Computed values

Al(100) contact to CaZrO₃(010) by r2SCAN+rVV10 with HSE06 band edges (remark: this method failed a lab check: a barrier's change between two metals on one substrate) => n-type SBH 1.33 eV, p-type SBH 4.31 eV